At the r2SCAN meta-GGA level, the (101̄0) surface plane of As1 Mn1 Ni1 (P6̄2m) (Mn termination above As) shows an atom-projected moment m of the Mn atoms closest to the surface of 4.04 μB.

At the r2SCAN meta-GGA level, the (001) surface plane of Bi2 Br1 Eu1 O4 (P4/mmm) (half a layer of Br termination above Bi) shows an atom-projected moment m of the Eu atoms closest to the surface of 6.00 μB.

At the r²SCAN+rVV10 level, the (0001) surface of 2H-VS2 (P63/mmc) (ending in S over V) shows an atom-projected moment m of the V atoms closest to the surface of 0.92 μB.

At the r2SCAN meta-GGA level, the (110) surface plane of Co₂CrGa Heusler alloy (Co₂CrGa termination above Co₂CrGa) shows an atom-projected moment m of the Cr atoms closest to the surface of 2.48 μB and an atom-projected moment m of the Co atoms closest to the surface of 1.36 μB.

At the r2SCAN meta-GGA level, the (112) surface of CrNi2Ir (I-4m2) (ending in CrNi2Ir over CrNi2Ir) shows an atom-projected moment m of the Cr atoms closest to the surface of 2.99 μB and an atom-projected moment m of the Ni atoms closest to the surface of 0.55 μB.

At the r2SCAN meta-GGA level, the (0001) surface plane of Gd1 Sn4 Ti6 (R3̄m) (Sn termination above 3 Ti) shows an atom-projected moment m of the Ti atoms closest to the surface of 1.15 μB and an atom-projected moment m of the Gd atoms closest to the surface of 7.15 μB.

At the r2SCAN meta-GGA level, the (110) surface plane of neptunium dihydride (NpH₂) (Fm3̄m) (half a layer of NpH₂ termination above NpH₂) shows an atom-projected moment m of the Np atoms closest to the surface of 3.26 μB.

According to r²SCAN+U, the (101̄0) surface plane of Mg2 O3 V1 (P3̄m1) (MgO termination above VO) has an atom-projected moment m of the V atoms closest to the surface of 1.48 μB.

According to r²SCAN+U+rVV10, the (10-10) surface of RbNiBr3 (P63/mmc) (ending in RbBr over 2 Br) has an atom-projected moment m of the Ni atoms closest to the surface of 1.63 μB.

According to r2SCAN meta-GGA, the (100) surface plane of Np1 Os2 (Fd3̄m) (half a layer of Np termination above 2 Os) has an atom-projected moment m of the Np atoms closest to the surface of 3.74 μB and an atom-projected moment m of the Os atoms closest to the surface of 0.42 μB.

According to r²SCAN+U, the (110) surface plane of Fe1 O6 Ta1 Ti1 (P4₂nm) (3 O termination above Fe₂Ti₂Ta₂O₆) has an atom-projected moment m of the Fe atoms closest to the surface of 3.89 μB.

At the r²SCAN+U level, the (010) surface plane of double perovskite Ca₂CoWO₆ (O termination above O) shows an atom-projected moment m of the Co atoms closest to the surface of 2.47 μB.

At the r2SCAN meta-GGA level, the (010) surface plane of C2 Co1 N7 Sr6 (P2₁2₁2) (half a layer of N termination above C) shows an atom-projected moment m of the Co atoms closest to the surface of 1.58 μB.

According to r2SCAN meta-GGA, the (100) surface plane of Cu1 La1 Mn1 Se3 (P2₁/m) (Se termination above Mn, Se and La) has an atom-projected moment m of the Mn atoms closest to the surface of 4.21 μB.

According to r2SCAN meta-GGA, the (101̄1) surface plane of As1 Cu1 Eu1 (P6₃/mmc) (half a layer of Eu termination above Cu) has an atom-projected moment m of the Eu atoms closest to the surface of 6.91 μB.

At the r2SCAN meta-GGA level, the (100) surface plane of dicalcium ruthenate (Ca₂RuO₄) (P2₁/c) (O termination above Ca) shows an atom-projected moment m of the Ru atoms closest to the surface of 1.12 μB.